Calculated properties

Calculations on a surface Zn atom (bonded to 4 O; 1.2 Å below the adsorbate-free surface's top heavy atom; one of 2 alike) beside the adsorbed product of the step O-H* + O-InMe2* → (O)2InMe* + CH4 (earlier: InMe3 binds at O-H and loses Me as CH4) on hydroxylated wurtzite ZnO(0001) surface with 5.6 OH per nm² in bridge sites (coverage 0.92 per nm²) with r²SCAN ΔSCF on r²SCAN+rVV10 geometries (remark: its lab check passed, but had no case like this; the slab has an unscreened polarization field; the slab's own field lowers the top's lines by roughly 0.2 eV against the substrate's; its calibration, in a metal, may not carry over; the product may have lower forms) yield a core-level Zn 2p3/2 binding energy (from the vacuum level of the adsorbate-free surface, calibrated to one measured line) of 1024.52 eV.